First-principles data

When the etch step (*Si)SiF3 + HF(g) → *SiH + SiF4(g) (HF breaking the last Si-Si back bond; once the site has reacted with 2 F2) on Si(110) with a monolayer of F (one on each outermost Si atom) (1.25 nm² surface cell) is calculated with r2SCAN+rVV10 (remark: its k-points omit Γ, so the gap may be too wide; may include the relief of strain in an etched pit), the highest occupied energy level of the slab relative to vacuum after the reaction step and removal of any gaseous product is -7.02 eV and the lowest unoccupied eigenvalue of the reacted slab, referenced to the vacuum level, with no gas-phase products present is -5.00 eV.

When the reaction O-H* + SiH3Me → O-SiH2Me* + H2 (first ligand exchange) on amorphous SiO2 with 4.1 OH per nm² (1.45 nm² cell) is calculated with r2SCAN+rVV10 (remark: one patch of a glass that a learned potential made), the vacuum-referenced highest occupied level of the unreacted slab is -8.14 eV, the position of the initial slab's lowest empty electronic state relative to E_vac is -1.94 eV and the change in outward dipole moment per cell from the initial surface to the transition state is -0.02 e Å.

We ran r2SCAN+rVV10 on the reaction GaMe3 → GaMe2* + Me* (dissociative adsorption) on bare β-Si3N4(0001) (1.50 nm² supercell) and found that its vacuum-referenced highest occupied level of the unreacted slab is -6.21 eV, its position of the initial slab's lowest empty electronic state relative to E_vac is -3.33 eV and its change in the cell's outward dipole (with the products adsorbed, from the surface before the step) is 0.51 e Å.